## NaMgH3 (Pnma), Ca on Na's site
the study of a defect in HSE06 (on r2SCAN's structures) results
donor ionisation energy E_CBM − E_D from the HSE06 hybrid functional: 0.47 eV
E_A − E_VBM of the defect (HSE06): 4.07 eV
deepest defect level from the nearest band edge (HSE06): 0.47 eV

## orthorhombic perovskite caesium calcium iodide, La-for-Ca substitution (La_Ca)
the study of a defect in HSE06 (on r2SCAN+rVV10's structures) results
donor ionisation energy E_CBM − E_D from the HSE06 hybrid functional: 1.36 eV
E_A − E_VBM of the defect (HSE06): 4.74 eV
deepest defect level from the nearest band edge (HSE06): 1.36 eV

## NaYO2 (R-3m), F on O's site
the study of a defect in HSE06 (on r2SCAN's structures) results
donor ionisation energy E_CBM − E_D from the HSE06 hybrid functional: 0.13 eV
deepest defect level from the nearest band edge (HSE06): 0.13 eV